H3PO4-promoted hydrolytic scission of the Si–O bond of Si(OH)2-O in the cyclic cluster Si(OH)2O(SiH2O)2 modelling strained SiO2, in water, associative pathway, 3 additional explicit waters, etchant concentration 1 mol/L by PBE0-D3(BJ)/SMD//B3LYP-D4 (remark: this method missed its lab check) => relative Gibbs energy of the pre-reactive complex (25 °C, separated reactants as zero) 11.9 kJ mol⁻¹, free energy of intermediate 1 (adduct) at 25 °C with respect to the separated reactants 49.8 kJ mol⁻¹
the aqueous cleavage of the Si-Ge bond of SiH2(OH)-GeH3 (a cluster model of SiGe) by acid hydrolysis with H3O⁺, 3 further explicit waters, etchant at 1 mol/L, direct path with no adduct by PBE0-D3(BJ)/SMD//B3LYP-D4 (remark: this method missed its lab check; probably too high, as the hydronium must stay beside the bond) => relative Gibbs energy of the pre-reactive complex (25 °C, separated reactants as zero) 24.6 kJ mol⁻¹, TS1 Gibbs energy at 25 °C referenced to the separated reactants (silicon–oxygen bond formation, silicon–germanium bond cleavage and hydrogen transfer) 130.6 kJ mol⁻¹, relative free energy of the post-cleavage intermediate carrying a new group on its center (25 °C, sum of isolated reactants set to zero) 111.3 kJ mol⁻¹, Gibbs free energy of the product complex relative to the separated reactants at 25 °C -39.5 kJ mol⁻¹
HF-induced cleavage of the Si-C bond of SiF3-CH2OH in water (cluster model of an as-deposited or plasma-treated low-k film), associative pathway, 3 additional explicit waters, etchant concentration 1 mol/L by LC-ωPBE-D3(BJ)/SMD//B3LYP-D4 (remark: this method missed its lab check) => relative Gibbs energy of the pre-reactive complex (25 °C, separated reactants as zero) 24.8 kJ mol⁻¹, Gibbs free energy of the first transition state (Si-F bond formation and 2 H transfers) relative to the separated reactants at 25 °C 33.4 kJ mol⁻¹, Gibbs free energy of the intermediate (adduct) relative to the separated reactants at 25 °C -3.9 kJ mol⁻¹, Gibbs energy of the second transition state relative to the separated reactants (Si-O forms, Si-C breaks and 3 H transfers, 25 °C) 121.9 kJ/mol, Gibbs free energy of the product complex relative to the separated reactants at 25 °C -107.7 kJ mol⁻¹
Ge-H bond cleavage of cluster Ge(GeH3)3-H (Ge model) by H2O(aq) helped by NH3, 3 extra explicit H2O, [etchant] = 1 M, direct route, no adduct by ωB97M-V/C-PCM//B3LYP-D4 (remark: this method missed its lab check) => relative Gibbs energy of the pre-reactive complex (25 °C, separated reactants as zero) 46.1 kJ mol⁻¹, free energy barrier measured from the isolated reactants at 25 °C for forming Ge–O and breaking Ge–H with H transfer 159.2 kJ mol⁻¹, Gibbs free energy of the product complex relative to the separated reactants at 25 °C 41.0 kJ mol⁻¹
breaking of the Sn-O bond in a cluster model of SnO2, Sn(OH)F2-OSn(OH)3, on reaction with F⁻ in the aqueous phase, 3 additional explicit H₂O, etchant at 1 mol L⁻¹, path starting with binding of the new group at the metal center by ωB97M-V/C-PCM//B3LYP-D4 (remark: this method missed its lab check; includes the metal's uptake of water; the metal may hold too few waters; forms with a further bridge, which can be much lower, were left out) => relative Gibbs energy of the pre-reactive complex (25 °C, separated reactants as zero) -159.2 kJ mol⁻¹, Gibbs free energy change from the separated reactants to the bond-intact intermediate bearing a new non-water ligand on the metal center at 25 °C -205.8 kJ mol⁻¹, Gibbs free energy change ΔG on going from the separated reactants to the second TS (Sn–O scission) at 25 °C -134.3 kJ mol⁻¹, Gibbs free energy of the product complex relative to the separated reactants at 25 °C -157.3 kJ mol⁻¹
Si–N bond-breaking reaction between HF2⁻ and Si(NH2)2-NH in the Si3N4 model ring Si(NH2)2NH(SiH2NH)3 under aqueous conditions, associative pathway, 3 additional explicit waters, etchant concentration 1 mol/L by ωB97M-V/C-PCM//B3LYP-D4 (remark: this method missed its lab check) => relative Gibbs energy of the pre-reactive complex (25 °C, separated reactants as zero) 31.0 kJ mol⁻¹, relative Gibbs energy of TS1 (Si-F formation, 25 °C, separated reactants taken as zero) 56.8 kJ mol⁻¹, free energy of intermediate 1 (adduct) at 25 °C with respect to the separated reactants -8.5 kJ mol⁻¹, Gibbs free energy of TS2 (2 H transfers) relative to the separated reactants at 25 °C 57.7 kJ mol⁻¹, Gibbs free energy of the second intermediate (adduct) relative to the separated reactants at 25 °C 39.5 kJ mol⁻¹, relative Gibbs energy of TS3 (Si-N scission, 25 °C, separated reactants = 0) 44.1 kJ mol⁻¹
aqueous-phase scission of the silicon–oxygen bond in Si(OH)2F-OSiH3 (a molecular model for SiO2) by the HF2⁻ ion, no further explicit waters, etchant at 1 mol/L, associative path by PBE0-D3(BJ)/SMD//B3LYP-D4 (remark: this method missed its lab check; with so few waters the separated reactants lie too high, so the etchant seems too reactive) => relative Gibbs energy of the pre-reactive complex (25 °C, separated reactants as zero) -12.9 kJ mol⁻¹, relative Gibbs energy of TS1 (Si-F formation, 25 °C, separated reactants taken as zero) 13.7 kJ mol⁻¹, Gibbs free energy of the intermediate (adduct) relative to the separated reactants at 25 °C -2.8 kJ mol⁻¹, free-energy change from the separated reactants to the second transition state (Si–O bond scission accompanied by hydrogen transfer) at 25 °C 28.1 kJ mol⁻¹, Gibbs free energy of the product complex relative to the separated reactants at 25 °C -17.4 kJ mol⁻¹
cleavage of the Si–N bond in the silicon nitride model cluster SiH(OH)2-NHSiH3 by aqueous HF2⁻ in the presence of NH4⁺, 3 additional explicit water molecules, 1 M preassociated etchant, associative pathway by r2SCAN-D4/SMD//B3LYP-D4 (remark: this method missed its lab check) => relative Gibbs energy of the pre-reactive complex (25 °C, separated reactants as zero) 3.7 kJ mol⁻¹, relative Gibbs energy of TS1 (Si-F formation, 25 °C, separated reactants taken as zero) 38.9 kJ mol⁻¹, free energy of intermediate 1 (adduct) at 25 °C with respect to the separated reactants 21.9 kJ mol⁻¹, relative Gibbs energy of TS2 (hydrogen transfer, 25 °C, separated reactants as zero) 32.4 kJ mol⁻¹, Gibbs free energy of the second intermediate (adduct) relative to the separated reactants at 25 °C -5.4 kJ mol⁻¹, relative Gibbs energy of TS3 (Si-N scission, 25 °C, separated reactants = 0) 1.2 kJ mol⁻¹
cleavage of the Al–Sb bond by HCl in water for the Al(OH)2(H2O)-SbH2 cluster model of AlSb, explicit solvation by 3 extra waters, 1 molar etchant in preassociated form, bond from metal to entering group formed first by r2SCAN-D4/SMD//B3LYP-D4 (remark: this method missed its lab check; includes the metal's uptake of water; the metal may hold too few waters) => relative Gibbs energy of the pre-reactive complex (25 °C, separated reactants as zero) -29.0 kJ mol⁻¹, Gibbs free energy change ΔG on going from the separated reactants to the second TS (Al–Sb scission) at 25 °C 7.9 kJ mol⁻¹, Gibbs energy of the second intermediate relative to the separated reactants (with the bond broken and a new group other than water on the metal, 25 °C) -25.5 kJ/mol, TS3 free energy referenced to the free reactants (H transfer, 25 °C) -25.3 kJ mol⁻¹
the aqueous oxidation of the Si-Si bond of Si(OH)F-Si on an edge of a ten-atom cage cut from silicon and capped with H, as on a (100) face (a cluster model of silicon) by H2O2 with F⁻, 3 further explicit waters, etchant at 1 mol/L, its parts already together, multistep oxidation by LC-ωPBE-D3(BJ)/SMD//B3LYP-D4 (remark: this method missed its lab check) => relative Gibbs energy of the pre-reactive complex (25 °C, separated reactants as zero) 7.7 kJ mol⁻¹, Gibbs free energy of the first transition state (Si-O bond formation and 2 H transfers) relative to the separated reactants at 25 °C 37.4 kJ mol⁻¹, Gibbs free energy of the intermediate (adduct) relative to the separated reactants at 25 °C 23.0 kJ mol⁻¹, relative free energy ΔG of transition state 2 (3 H transfers accompanying Si–O formation and rupture of Si–Si and O–O) at 25 °C with the separated reactants taken as zero 62.8 kJ mol⁻¹, Gibbs free energy of the product complex relative to the separated reactants at 25 °C -499.7 kJ mol⁻¹
aqueous cleavage of the Si-O bond of Si(OH)3-OC2H5 (a cluster model of deposited SiO2) by water (helped by H3PO4), associative pathway, 3 additional explicit waters, etchant concentration 1 mol/L by ωB97M-V/SMD//B3LYP-D4 (remark: this method missed its lab check) => relative Gibbs energy of the pre-reactive complex (25 °C, separated reactants as zero) 25.2 kJ mol⁻¹, free energy of intermediate 1 (adduct) at 25 °C with respect to the separated reactants 65.7 kJ mol⁻¹, relative Gibbs energy of TS2 (hydrogen transfer, 25 °C, separated reactants as zero) 66.3 kJ mol⁻¹, Gibbs free energy of the second intermediate (adduct) relative to the separated reactants at 25 °C 64.2 kJ mol⁻¹, Gibbs free energy of the product complex relative to the separated reactants at 25 °C 10.2 kJ mol⁻¹
cleavage of the Ge–Si bond by HF in water for the GeH2(SiH3)-SiH3 cluster model of SiGe, 4 extra explicit H2O, [etchant] = 1 M, direct route, no adduct by LC-ωPBE-D3(BJ)/SMD//B3LYP-D4 (remark: this method missed its lab check) => relative Gibbs energy of the pre-reactive complex (25 °C, separated reactants as zero) 28.6 kJ mol⁻¹, Gibbs free energy of the transition state (Ge–F formation, Ge–Si cleavage, 4 H transfers) relative to the separated reactants at 25 °C 180.2 kJ mol⁻¹, Gibbs free energy of the product complex relative to the separated reactants at 25 °C 31.1 kJ mol⁻¹
the aqueous cleavage of the Si-Ge bond of SiH2(GeH3)-GeH3 (a cluster model of SiGe) by OH⁻, 2 further explicit waters, etchant at 1 mol/L, associative path by LC-ωPBE-D3(BJ)/SMD//B3LYP-D4 (remark: this method missed its lab check) => relative Gibbs energy of the pre-reactive complex (25 °C, separated reactants as zero) 28.1 kJ mol⁻¹, relative Gibbs energy of TS1 (Si-O formation, 25 °C, separated reactants taken as zero) 46.8 kJ mol⁻¹, free energy of intermediate 1 (adduct) at 25 °C with respect to the separated reactants 24.9 kJ mol⁻¹, Gibbs free energy change ΔG on going from the separated reactants to the second TS (Si–Ge scission) at 25 °C 51.3 kJ mol⁻¹, ΔG(IM2) relative to isolated reactants (bond cleaved, new group on central atom, T = 25 °C) 21.1 kJ mol⁻¹, TS3 free energy referenced to the free reactants (H transfer, 25 °C) 24.8 kJ mol⁻¹
the aqueous cleavage of the Si-O bond of Si(CH3)2(OH)-OH (a cluster model of a low-k organosilicate) by water (helped by H3PO4), 3 further explicit waters, etchant at 1 mol/L, direct path with no adduct by PBE0-D3(BJ)/SMD//B3LYP-D4 (remark: this method missed its lab check) => relative Gibbs energy of the pre-reactive complex (25 °C, separated reactants as zero) 1.8 kJ mol⁻¹, Gibbs energy of the transition state relative to the separated reactants (Si-O forming, Si-O breaking and H transfer, 25 °C) 87.2 kJ mol⁻¹, Gibbs free energy of the product complex relative to the separated reactants at 25 °C 9.3 kJ mol⁻¹
oxidation of the Ge–Ge bond in the germanium cluster model Ge(GeH3)3–GeH3 by ClO⁻ in aqueous solution, oxidation in a single elementary step, 1 molar etchant, 3 more waters included explicitly by PBE0-D3(BJ)/SMD//B3LYP-D4 (remark: this method missed its lab check) => relative Gibbs energy of the pre-reactive complex (25 °C, separated reactants as zero) 27.2 kJ mol⁻¹, Gibbs energy of the transition state relative to the separated reactants (2 Ge-O bonds form, Ge-Ge breaks and O-Cl breaks, 25 °C) 101.5 kJ/mol, Gibbs free energy of the product complex relative to the separated reactants at 25 °C -270.7 kJ mol⁻¹
water-induced splitting of the Si–N linkage of SiF3-NHSiH3 (a molecular model of silicon nitride) in aqueous media, neat H₂O, associative path, 2 added explicit H₂O by LC-ωPBE-D3(BJ)/SMD//B3LYP-D4 (remark: this method missed its lab check) => relative Gibbs energy of the pre-reactive complex (25 °C, separated reactants as zero) 22.4 kJ mol⁻¹, relative Gibbs energy of TS1 (Si-O formation, 25 °C, separated reactants taken as zero) 28.5 kJ mol⁻¹, free energy of intermediate 1 (adduct) at 25 °C with respect to the separated reactants 5.8 kJ mol⁻¹, Gibbs energy at 25 °C of the second transition state, where the silicon–oxygen bond forms, referenced to infinitely separated reactants 44.5 kJ mol⁻¹, Gibbs free energy of the second intermediate (adduct) relative to the separated reactants at 25 °C 41.8 kJ mol⁻¹, relative Gibbs energy of TS3 (Si-O scission and H transfer, 25 °C, separated reactants = 0) 43.2 kJ mol⁻¹
cleavage of the Si–O bond by H3PO4 in water for the Si(GeH3)3-OH cluster model of SiGe, 3 extra explicit H2O, [etchant] = 1 M, direct route, no adduct by PBE0-D3(BJ)/SMD//B3LYP-D4 (remark: this method missed its lab check) => relative Gibbs energy of the pre-reactive complex (25 °C, separated reactants as zero) 17.1 kJ mol⁻¹, Gibbs energy of the transition state relative to the separated reactants (Si-O forming, Si-O breaking and H transfer, 25 °C) 69.9 kJ mol⁻¹, Gibbs free energy of the product complex relative to the separated reactants at 25 °C 2.6 kJ mol⁻¹
oxidative attack of HO2⁻ on the Si–Si bond of the Si(OH)3–SiH2F cluster model of Si in water, stepwise oxidative pathway, 1 M etchant, 3 added explicit waters by ωB97M-V/C-PCM//B3LYP-D4 (remark: this method missed its lab check) => relative Gibbs energy of the pre-reactive complex (25 °C, separated reactants as zero) -21.9 kJ mol⁻¹, first transition-state free energy with respect to infinitely separated reactants (silicon–oxygen bond formation and hydrogen transfer, 25 °C) -15.2 kJ mol⁻¹, intermediate Gibbs free energy w.r.t. reactants at infinite separation (unbroken bond, 25 °C) -50.9 kJ mol⁻¹, relative free energy ΔG of transition state 2 (3 H transfers accompanying Si–O formation and rupture of Si–Si and O–O) at 25 °C with the separated reactants taken as zero -16.8 kJ mol⁻¹, Gibbs free energy of the product complex relative to the separated reactants at 25 °C -625.8 kJ mol⁻¹
the aqueous cleavage of the Hf-N bond of HfF3-NH2 (a cluster model of the oxidised surface of a nitride of Hf) by OH⁻, 3 further explicit waters, etchant at 1 mol/L, hydrolysis by DLPNO-CCSD(T)/CBS//B3LYP-D4 plus ωB97M-V/SMD solvation (remark: this method missed its lab check; includes the metal's uptake of water; the metal may hold too few waters) => relative Gibbs energy of the pre-reactive complex (25 °C, separated reactants as zero) -205.8 kJ mol⁻¹, relative Gibbs free energy of the Hf–N cleavage TS at 25 °C (separated reactants = 0) -150.0 kJ mol⁻¹, Gibbs free energy of the product complex relative to the separated reactants at 25 °C -192.5 kJ mol⁻¹
the aqueous oxidation of the Si-Si bond of Si(OH)2-Si on an edge of a ten-atom cage cut from silicon and capped with H, as on a (100) face (a cluster model of silicon) by H2O2 with F⁻, 3 further explicit waters, etchant at 1 mol/L, its parts already together, multistep oxidation by ωB97M-V/SMD//B3LYP-D4 (remark: this method missed its lab check) => relative Gibbs energy of the pre-reactive complex (25 °C, separated reactants as zero) -2.5 kJ mol⁻¹, relative Gibbs energy of TS1 (Si-F formation, 25 °C, separated reactants taken as zero) 33.1 kJ mol⁻¹, free energy of intermediate 1 (adduct) at 25 °C with respect to the separated reactants 11.7 kJ mol⁻¹, ΔG_TS2 (Si-Si breaking, T = 25 °C, relative to the free reactants) 17.2 kJ mol⁻¹, ΔG(IM2) relative to isolated reactants (bond cleaved, new group on central atom, T = 25 °C) 3.7 kJ mol⁻¹, Gibbs energy of the third transition state relative to the separated reactants (Si-O forms, O-O breaks and 2 H transfers, 25 °C) 58.5 kJ/mol
acid hydrolysis of the Si-O bond in Si(OH)3-OH by aqueous H3O⁺, no further explicit waters, etchant at 1 mol/L, associative path by ωB97M-V/SMD//B3LYP-D4 (remark: this method missed its lab check; with so few waters the separated reactants lie too high, so the etchant seems too reactive) => relative Gibbs energy of the pre-reactive complex (25 °C, separated reactants as zero) -1.1 kJ mol⁻¹, relative Gibbs energy of TS1 (Si-O formation, 25 °C, separated reactants taken as zero) 45.1 kJ mol⁻¹, Gibbs free energy of the intermediate (adduct) relative to the separated reactants at 25 °C 24.8 kJ mol⁻¹, Gibbs free energy change ΔG on going from the separated reactants to the second TS (Si–O scission) at 25 °C 44.4 kJ mol⁻¹, Gibbs free energy of the product complex relative to the separated reactants at 25 °C -0.5 kJ mol⁻¹
Si–N bond cleavage in Si(CH3)(NH2)2-NHSiH3 (SiCN cluster model) by OH⁻ and N(CH3)4⁺ in aqueous solution, 3 additional explicit water molecules, 1 M preassociated etchant, associative pathway by ωB97M-V/C-PCM//B3LYP-D4 (remark: this method missed its lab check) => relative Gibbs energy of the pre-reactive complex (25 °C, separated reactants as zero) 29.2 kJ mol⁻¹, relative Gibbs energy of TS1 (Si-O formation, 25 °C, separated reactants taken as zero) 79.4 kJ mol⁻¹, Gibbs free energy of the intermediate (adduct) relative to the separated reactants at 25 °C 40.3 kJ mol⁻¹, free-energy change from the separated reactants to the second transition state (Si–N bond scission accompanied by hydrogen transfer) at 25 °C 79.5 kJ mol⁻¹, Gibbs free energy of the product complex relative to the separated reactants at 25 °C -21.1 kJ mol⁻¹
Si–O scission (cluster: Si(CH3)(OH)2-OSiH3, model for: low-k SiCOH, etchant: aq. H3PO4 with H3O⁺), 3 additional explicit water molecules, 1 M preassociated etchant, associative pathway by PBE0-D3(BJ)/SMD//B3LYP-D4 (remark: this method missed its lab check) => relative Gibbs energy of the pre-reactive complex (25 °C, separated reactants as zero) 12.9 kJ mol⁻¹, first transition-state free energy with respect to infinitely separated reactants (silicon–oxygen bond formation and hydrogen transfer, 25 °C) 78.9 kJ mol⁻¹, Gibbs free energy of the intermediate (adduct) relative to the separated reactants at 25 °C 73.3 kJ mol⁻¹, free-energy change from the separated reactants to the second transition state (Si–O bond scission accompanied by hydrogen transfer) at 25 °C 77.4 kJ mol⁻¹, Gibbs free energy of the product complex relative to the separated reactants at 25 °C 30.6 kJ mol⁻¹
solution-phase oxidation of the Ge-Ge linkage of Ge(GeH3)2(OH)-GeH3 (a molecular cluster representing germanium) by CH3C(O)OOH together with HF in water, 3 additional explicit water molecules, 1 M preassociated etchant, stepwise oxidation by ωB97M-V/SMD//B3LYP-D4 (remark: this method missed its lab check) => relative Gibbs energy of the pre-reactive complex (25 °C, separated reactants as zero) 12.0 kJ mol⁻¹, Gibbs free energy of the intermediate (adduct) relative to the separated reactants at 25 °C 15.0 kJ mol⁻¹, Gibbs free energy of the product complex relative to the separated reactants at 25 °C -359.1 kJ mol⁻¹